Calculated properties

[r2SCAN] Rh7Ni2 [P-31m]: density of states within about 0.2 eV of the Fermi level = 1.300 states/eV per atom, spin polarisation near the Fermi level = 3.65 %, largest spin moment on one atom = 0.949 μB
[PBEsol] Au5Ag6Ga, film, in (001) orientation,, about 12 Å thick ({110} on the underlying tetragonal axes), with Cd for the outermost Ag: density of states within about 0.2 eV of the Fermi level = 0.307 states/eV per atom
[r2SCAN] NiS2(100) surface [Pnnm, orthorhombic], 18.1 Å film: density of states within about 0.2 eV of the Fermi level = 0.717 states/eV per atom
[WC] NbMoN(11-20) surface [P3m1, trigonal], 7.7 Å film: density of states within about 0.2 eV of the Fermi level = 0.722 states/eV per atom
[HSE06] Cu3Sn, film, in (001) orientation,, about 10 Å thick, with Al for the outermost Sn (remark: doubtful): density of states within about 0.2 eV of the Fermi level = 0.255 states/eV per atom
[vdW-DF-C09] Cu2GeSeTe2(100) surface [Imm2, orthorhombic], 8.5 Å film (remark: doubtful): density of states within about 0.2 eV of the Fermi level = 0.395 states/eV per atom
[r2SCAN+SOC] HfTiZnGa(100) surface [I-4m2, tetragonal], 6.2 Å film: density of states within about 0.2 eV of the Fermi level = 1.064 states/eV per atom
[TM] RhPt8Al2(001) surface [C2/m, monoclinic], 5.9 Å film: density of states within about 0.2 eV of the Fermi level = 0.907 states/eV per atom
[r2SCAN] Nb4AgSnC2 [P-6m2]: density of states within about 0.2 eV of the Fermi level = 0.528 states/eV per atom
[r2SCAN] MoCr, film, in (110) orientation,, about 10 Å thick, with Ti for the outermost Cr: density of states within about 0.2 eV of the Fermi level = 0.681 states/eV per atom
[HSE06] HfZrBiSb, film, in (11-20) orientation,, about 10 Å thick, with Pb for the outermost Bi: density of states within about 0.2 eV of the Fermi level = 0.491 states/eV per atom
[r2SCAN] RhZn2Al6 [P-62m, hexagonal]: density of states within about 0.2 eV of the Fermi level = 0.298 states/eV per atom
[HSEsol] Co4Pd [R-3m], (11-20) surface, 5.1 Å film (remark: doubtful: the cells may be in different spin or electronic states, so their differences needn't come from the stated change): density of states within about 0.2 eV of the Fermi level = 0.164 states/eV per atom, spin polarisation near the Fermi level = 41.18 %, largest spin moment on one atom = 2.262 μB
[r2SCAN+rVV10+SOC] ZrAgAl [P-6m2], (11-20) surface, 4.5 Å film: density of states within about 0.2 eV of the Fermi level = 1.300 states/eV per atom
[BEEF-vdW] In4AlN3P2 [R3m, rhombohedral]: density of states within about 0.2 eV of the Fermi level = 0.070 states/eV per atom
[PBEsol] Y3FeAg, (010) film, about 8 Å thick (on the ordered crystal's own axes), with Cu for the outermost Ag: density of states within about 0.2 eV of the Fermi level = 1.027 states/eV per atom, spin polarisation near the Fermi level = -1.73 %, largest spin moment on one atom = 0.312 μB
[r2SCAN] VIrAl2 [Fm-3m, cubic]: density of states within about 0.2 eV of the Fermi level = 0.406 states/eV per atom, mean Fermi velocity = 5.367 10⁵ m/s, spin polarisation near the Fermi level = 44.78 %, largest spin moment on one atom = 2.245 μB
[HSE06] hcp Co(0001) surface [P6_3/mmc, hexagonal], 13.9 Å film (remark: doubtful: the cells may be in different spin or electronic states, so their differences needn't come from the stated change): density of states within about 0.2 eV of the Fermi level = 0.295 states/eV per atom, spin polarisation near the Fermi level = -32.60 %, largest spin moment on one atom = 2.072 μB
[r2SCAN] Au2Zn2In [I4/mmm], (101) surface, 10.7 Å film: density of states within about 0.2 eV of the Fermi level = 0.279 states/eV per atom
[HSE06] Ti5AlPb2(101) surface [I4/mcm, tetragonal], 11.6 Å film: density of states within about 0.2 eV of the Fermi level = 0.707 states/eV per atom
[HSE06] Hf2CuIn(100) surface [I4/mmm, tetragonal], 11.0 Å film: density of states within about 0.2 eV of the Fermi level = 0.632 states/eV per atom
[PBEsol] Co2ZnSi [Fm-3m], (110) surface, 3.9 Å film (remark: doubtful: the average over energy may be far from the value at the Fermi level itself, and can even change the other way): density of states within about 0.2 eV of the Fermi level = 1.497 states/eV per atom
[EV93] ZrTi3N4 [I4/mmm], (100) surface, 6.5 Å film: density of states within about 0.2 eV of the Fermi level = 0.409 states/eV per atom
[PBEsol] CaCo4In6 [I-42m], (100) surface, 9.9 Å film: density of states within about 0.2 eV of the Fermi level = 1.016 states/eV per atom, spin polarisation near the Fermi level = -36.00 %, largest spin moment on one atom = 1.514 μB